First-principles data

Calculations on neutral V_{Na} (site 2 of 2) in YNaO2 (C2/c, #15) (32-site supercell) with DFT-PBEsol yield a total magnetic moment per cell of 0.998 μ_B and a largest local spin magnetic moment μ_spin of 0.183 μ_B.
Calculations on Bi_{Te} in Li8N2Te (I41md, #109) (substitution level 1/4) with DFT-PBEsol (remark: doubtful) yield a total magnetic moment per cell of 0.365 μ_B and a largest local spin magnetic moment μ_spin of 0.043 μ_B.
With DFT-PBEsol, we obtain for C substituting for N (next to 2 In and 4 Sc) in Sc3InN4 (I4/mmm) (6.25% C) (remark: doubtful) a total magnetic moment per cell of 0.272 μ_B and a largest local spin magnetic moment μ_spin of 0.074 μ_B.
Calculations on neutral Ba_{i} in VBa2PO7 (Cm, #8) (33-site supercell) with DFT-PBEsol yield a total magnetic moment per cell of 2 μ_B and a largest local spin magnetic moment μ_spin of 0.590 μ_B.
With DFT-r2SCAN, we obtain for neutral P_{In} (site 2 of 8) in ordered InP0.375As0.625 (R3m, #160) (48-site supercell) (remark: doubtful) a total magnetic moment per cell of 0.222 μ_B and a largest local spin magnetic moment μ_spin of 0.029 μ_B.
Calculations on neutral Cu_{i} in VBaKF6 (P3m1, #156) (27-site supercell) with GAM yield a total magnetic moment per cell of 7 μ_B and a largest local spin magnetic moment μ_spin of 2.318 μ_B.
With DFT-PBEsol, we obtain for Ir_{Zn} (site 2 of 3) in Mo2Zn3O9 (P21/m, #11) (substitution level 1/6) a total magnetic moment per cell of 1 μ_B.
Calculations on Li_{Zn} (site 2 of 4) in Zn4BeSe3Te2 (Imm2, #44) (substitution level 1/12) with r²SCAN+D3(BJ) (remark: doubtful) yield a total magnetic moment per cell of 0.167 μ_B and a largest local spin magnetic moment μ_spin of 0.029 μ_B.
Calculations on Fe_{Co} in rutile-like CoC4N6 (substitution level 1/4) with mBEEF yield a total magnetic moment per cell of 3 μ_B and a largest local spin magnetic moment μ_spin of 0.910 μ_B.
Calculations on neutral Ga_{Co} (next to 4 Ga and 4 Zn) in Ga3ZnCo4 (P4/mmm, #123) (32-site supercell) with DFT (LDA) (remark: doubtful) yield a total magnetic moment per cell of 0.006 μ_B.
With DFT-r2SCAN, we obtain for Hf substituting for Ca in CaF2 (Fm-3m) (1 in 8) a total magnetic moment per cell of 2 μ_B.
Calculations on Fe substituting for Mn in SrCaMnSe3 (Cmcm) (1 in 6) with DFT-r2SCAN (remark: not the ground state) yield a total magnetic moment per cell of 29 μ_B and a largest local spin magnetic moment μ_spin of 4.328 μ_B.
With r²SCAN+D4, we obtain for neutral V_{F} in Zn2SrF6 (P-31m, #162) (27-site supercell) a total magnetic moment per cell of 1 μ_B and a largest local spin magnetic moment μ_spin of 0.082 μ_B.
With DFT-PBEsol, we obtain for Cd_{Mn} in SnRhMnTi (F-43m, #216) (substitution level 1/8) (remark: doubtful) a total magnetic moment per cell of 0.251 μ_B and a largest local spin magnetic moment μ_spin of 0.061 μ_B.
Calculations on neutral P_{i} in PbBPO5 (P3121, #152) (24-site supercell) with DFT-PBEsol yield a total magnetic moment per cell of 1 μ_B and a largest local spin magnetic moment μ_spin of 0.135 μ_B.
With DFT-PBEsol, we obtain for S_{O} in NiO (R-3m, #166) (substitution level 1/14) a total magnetic moment per cell of 0.000 μ_B and a largest local spin magnetic moment μ_spin of 1.301 μ_B.